Computed values

## methylated amorphous SiO2 (a model of SiOCH), with 2.8 Si-CH3 and 1.4 OH per nm², reaction O-H* + Ru(EtCp)2 → O-Ru(EtCp)* + EtCpH (Ru(EtCp)2 = bis(ethylcyclopentadienyl)ruthenium) at a full inhibitor layer of benzoic acid (bound by PhCOOH + OH* → C7H5O2* + H2O; 0.7 per nm²), 1.45 nm² cell
r2SCAN+rVV10 results
remark: an unconfirmed saddle; one patch of a glass that a learned potential made; the slab may have a lower form
net Bader charge of the reacting O atom at the TS: -1.45 e
net Bader charge of the reacting H atom at the TS: 0.42 e
net Bader charge of the reacting Ru atom at the TS: 0.81 e
net Bader charge of the reacting C atom at the TS: -0.18 e

## amorphous Al$_{2}$O$_{3}$ surface with an OH density of 7.2 nm⁻², reaction O-H* + Ru(tmm)(CO)3 → O-Ru(CO)3(tmm·H)* (Ru(tmm)(CO)3 = tricarbonyl(trimethylenemethane)ruthenium) at a full inhibitor layer of acetic acid (bound by AcOH + OH* → C2H3O2* + H2O; 5.4 per nm²), less one molecule per cell,, lateral cell area: 1.11 nm²
r2SCAN+rVV10 results
remark: one patch of a glass that a learned potential made; the reference layer relaxed to a lower form; the slab has a lower form
net Bader charge of the reacting O atom at the TS: -1.58 e
net Bader charge of the reacting H atom at the TS: 0.25 e
net Bader charge of the reacting Ru atom at the TS: 0.97 e
net Bader charge of the reacting C atom at the TS: -0.20 e

## amorphous HfO$_{2}$ surface with an OH density of 6.7 nm⁻², reaction O-H* + SiMe2(nBu)(NMe2) → O-SiMe2(nBu)* + HNMe2 (SiMe2(nBu)(NMe2) = butyl(dimethylamino)dimethylsilane), lateral cell area: 1.19 nm²
r2SCAN+rVV10 results
remark: one patch of a glass that a learned potential made
net Bader charge of the reacting O atom at the TS: -1.36 e
net Bader charge of the reacting H atom at the TS: 0.49 e
net Bader charge of the reacting Si atom at the TS: 2.92 e
net Bader charge of the reacting N atom at the TS: -1.32 e

## (0001) surface of β-Si$_{3}$N$_{4}$ with 6.0 OH and 6.0 NH groups per square nanometre, reaction Ru(tmm)(CO)3 → Ru(tmm)(CO)2* + CO (Ru(tmm)(CO)3 = tricarbonyl(trimethylenemethane)ruthenium) at a full inhibitor layer of (dimethylamino)trimethylsilane (bound by SiMe3(NMe2) + H* → SiC3H9* + C2H7N; 2.0 per nm²), lateral cell area: 1.50 nm²
r2SCAN+rVV10 results
remark: an unconfirmed saddle; the slab has a lower form
net Bader charge of the reacting O atom at the TS: -1.46 e
net Bader charge of the reacting Ru atom at the TS: 0.86 e
net Bader charge of the reacting C atom at the TS: 1.19 e

## bare Ru(0001), reaction phenol → OPh* + H* (by O-H scission), 1.01 nm² cell
r2SCAN+rVV10 results
net Bader charge of the reacting O atom at the TS: -1.10 e
net Bader charge of the reacting H atom at the TS: 0.21 e

## clean W(110) surface, reaction EtOH → OEt* + H* (by O-H scission; EtOH = ethanol), lateral cell area: 1.13 nm²
r2SCAN+rVV10 results
net Bader charge of the reacting O atom at the TS: -1.17 e
net Bader charge of the reacting H atom at the TS: 0.25 e